First-principles data

r²SCAN run on Au2In [Pnma], without spin polarization finished: ρ = 14.46 g/cm^3, cohesive energy of the solid = 3.26 eV per atom, N(E_F) = 0.27 per eV per atom
GGA-PBE run on F2Pb [Cmcm] finished: ρ = 7.72 g/cm^3, formation energy ΔE_cp relative to the most competing phases = 119 meV atom⁻¹, cohesive energy of the solid = 4.01 eV per atom [measured: F2Pb (phase not stated): density = 8.24 g/cm³ (293 K, one of two values), cohesive energy = 244.2 kcal/mol, or 3.53 eV per atom (experimental atomization energy per formula unit)]